DFT results

[r2SCAN on r2SCAN+rVV10 geometries] a free-standing (100) film of 7 cation layers cut from rock salt (Fm-3m) MgO, 3×3 cell, bare, doped with 1 Zn for Mg per 79 Å² cell, dopants in the second cation layer (remark: not checked against measurements): solution energy (taking up wurtzite ZnO and giving off rock-salt MgO) = 0.136 eV per Zn, vacuum-level step change ΔΔE_vac (doped minus undoped, dopant side minus opposite side) = 0.01 eV